Sr2SeS2 in C2/m, on the lattice of Ba2SeS2 by M06-2X → calculated VBM–CBM gap 4.2 eV
orthorhombic Al₄P₂AsSb in Amm2, +0.75% biaxial strain in the (001) plane by M06-2X → calculated direct band gap 3.471 eV
GeTl2Se2O8 in R-3m by PBEsol → formation energy from the elements -0.8 eV per atom
orthorhombic HfO₂ in Pmn2₁ by PBEsol → formation energy from the elements -3.5 eV per atom; vs measured: HfO2 (monoclinic, P21/c): formation enthalpy = -1113 kJ/mol (298 K)
tetragonal PdCuIn₄ in P4/mmm by HSE06 (remark: doubtful: it includes the strain energy of another functional's geometry) → formation energy from the elements -0.3 eV per atom
tetragonal WRh₂Al₃ in P4/mmm by HSE06 → calculated VBM–CBM gap 0.0 eV
NbMnTe4 in P2/m by r²SCAN+rVV10 (remark: without LO-TO splitting) → highest Γ-point phonon frequency 228 cm^-1
cubic CrAu₃ in Pm3̄m by WC → total magnetic moment per atom 1.1 μ_B/atom
tetragonal Sr₂Se₃ in I4₁md, at 4 GPa by LDA → volume per atom 24 Å³/atom
rhombohedral Ga₅N₃As₂ in R3m, +2% biaxial strain in the (10-10) plane, other dimensions held by PBEsol → strain energy per atom 10.06 meV atom⁻¹, direction-averaged in-plane stress σ_ip (positive for tension) 5.005 GPa
monoclinic RbAgZnS₂ in C2/c by PBEsol → volume per atom 23 Å³/atom
Heusler HfPd₂Sn in Fm3̄m by SevenNet-l3i5 (machine-learned potential) → volume per atom 18 Å³/atom
cubic Ga₄BiSb₃ in P4̄3m by PET-OMAD-S (machine-learned potential) → polycrystalline shear modulus in the Voigt-Reuss-Hill approximation 23.57 GPa, E_VRH 60.37 GPa, highest Gamma-point phonon wavenumber of the calculated cell 207.4 cm^-1, formation energy referenced to the F4̄3m phases of GaSb and GaBi 4.911 meV atom⁻¹, Poisson's ratio (Hill) 0.281, aggregate compressional wave velocity V_P 3.574 km/s
monoclinic Li₂Al₂Se₃Te in C2 by r²SCANh+SOC → calculated VBM–CBM gap 3.5 eV
SnPbHf2O6 in R3m by SevenNet-0 (machine-learned potential) → bulk modulus B 118 GPa
monoclinic Y₂Fe₂CSi₂ in C2/m, at 4.5 GPa by PBEsol (remark: without LO-TO splitting) → highest Γ-point phonon frequency 898 cm^-1